First-principles data

r2SCAN+rVV10 gives CrPS4 (C2/m) an average volume of chromium atoms by Bader partitioning of 9.1 Å^3, an average volume of phosphorus atoms by Bader partitioning of 9.9 Å^3 and an average volume of sulfur atoms by Bader partitioning of 22.6 Å^3. r2SCAN+U predicts that VO2 (P4/ncc) has an average volume of vanadium atoms by Bader partitioning of 7.2 Å^3 and an average volume of oxygen atoms by Bader partitioning of 13.2 Å^3.